Computed values

## BaMgC$_{2}$O$_{6}$ in R$\bar{3}$, window: 80 400
PBEsol results
Raman shift of the strongest line from 80 to 400 cm⁻¹: 118 cm-1
Raman scattering efficiency of the strongest peak in the 80–400 cm⁻¹ range: 123.9 10⁻⁹ per cm and steradian
Raman efficiency summed over all non-longitudinal modes between 80 and 400 cm⁻¹: 154.5 10⁻⁹ per cm and steradian
area of the strongest Raman peak at 80–400 cm⁻¹ normalized to the total area above 50 cm⁻¹ (LO phonons omitted): 61 %
ω$_{max}$(Γ) without LO-TO splitting: 1438 cm-1